Computed values

Formula	Space group	System	Theory	Result
Si2CGe	R3m, No. 160	(11-20) surface, d_slab = 10.1 Å	DFT (LDA)	work function Φ 4.57 eV
ordered Hf0.5Zr0.5O2	P-4m2, No. 115	neutral V_Zr center, 24-atom supercell, referenced to the pure elements	DFT-r2SCAN	formation enthalpy 16.83 eV
ordered Cd0.25Zn0.75Se0.25S0.25Te0.5	Cm, No. 8	-	DFT-PBE	cell volume per atom 27.0 Å^3/atom
ZnCd5O6	P-3m1, No. 164	neutral Zn_Cd center (site 2 of 3), 36-atom supercell, referenced to the pure elements	MACE-MPA-0 (machine-learned potential)	formation enthalpy -0.30 eV
WMoN2	P3m1	(11-20) surface, 7.3 Å film	DFT-PBEsol	surface formation energy 1.59 J/m^2
Fe4MnCo2Pt	P4/mmm	-	DFT-PBE	cell volume per atom 12.3 Å^3/atom
IrTiSi2	Pmc2_1, No. 26	-	MACE-MPA-0 (machine-learned potential)	K0 166 GPa
ordered Na0.5Li0.5NO3	R-3, No. 148	Zn_Li center, on 1 of 4 sublattice sites	DFT-PBE	substitution energy 3.15 eV